Calculated properties

Calculations on the point defect W_Ga in AsGa (charge +1, 2 unpaired electrons, no free-carrier scattering, 1e20 defects/cm³) with r2SCAN + T-matrix and Boltzmann transport (remark: this method missed its lab check on dopants that give free carriers; the defect's scattering is probably a little low; leaves out scattering by the defect's spin or reorientation) yield a reduction of the lattice thermal conductivity at 300 K of 39 % and an added thermal resistivity at 300 K of 15 m K/kW.